Ba6Ni5O15 [R32], under 9 GPa / PBEsol / net magnetic moment: 0.08 μB per atom